First-principles data

When Re(Mo)⁰ (site 1 of 2) in Mo3ReS8 in Imm2, orthorhombic (24-atom cell, chemical potentials of the pure elements) is calculated with r2SCAN+D3(BJ) (remark: doubtful: it includes the strain energy of another functional's geometry), the formation energy is 1.8 eV.